First-principles data

At the PET-MAD-S 1.6 (machine-learned potential) level, RbLiZrF$_{6}$ in P312, no. 149 shows a mean atomic volume of 17 A^3/atom.

At the rev-vdW-DF2 level, Al2B5N4As3 in Imm2 shows a mean atomic volume of 12 A^3/atom.

At the MACE-MPA-0 (machine-learned potential) level, Li$_{2}$SiTe$_{3}$ in Imm2, no. 44 shows a mean atomic volume of 30 A^3/atom.

At the vdW-DF3-opt2 level, InGeS$_{3}$ in P$\bar{3}$1m, no. 162 shows a mean atomic volume of 22 A^3/atom.

According to MACE-MPA-0 (machine-learned potential), CoPt2Ni3Si6 in P4mm (-1% uniaxial strain along [110]) has a mean atomic volume of 13 A^3/atom.

According to DFT (r2SCAN), Ge$_{5}$Se$_{4}$Te in I4/mmm, no. 139 has a mean atomic volume of 23 A^3/atom.

According to PET-MAD-S 1.6+D3(BJ) (machine-learned potential), CaMgPb$_{2}$P$_{4}$ in I$\bar{4}$, no. 82 has a mean atomic volume of 28 A^3/atom.

At the SevenNet-l3i5 (machine-learned potential) level, Mn$_{2}$Hg$_{2}$S$_{3}$Te in Pmmm, no. 47 (remark: not the ground state) shows a mean atomic volume of 22 A^3/atom.